Calculated properties

1. the reaction N2* → 2 N* on Mo(321) precovered with 12.6 NH per nm², 1.11 nm² cell: RPBE//rev-vdW-DF2 (remark: the barrier may be too high, as the path starts above the reactants' lowest state; the layer rearranges into a higher form than its reference, and a lower one may exist; any barrier to entering the layer is left out) transition-state energy relative to the gas-phase reactant 0.71 eV
2. reaction Ru(C6H6)(chd)* → Ru(cyclo[CCHCHCHCHCH])(chd)* + H* on Ru(10-15) precovered with 5.9 O per nm², 1.69 nm² cell, chd: 1,3-cyclohexadiene: r²SCAN+rVV10//rev-vdW-DF2 (remark: the same calculation in rev-vdW-DF2 missed its lab check on clean surfaces' barriers; the layer rearranges into a higher form than its reference, and a lower one may exist; the search may have missed a lower arrangement of the layer) transition-state energy relative to the gas-phase reactant -3.09 eV, ΔE_TS relative to the clean surface (gas-phase reference for both) 1.35 eV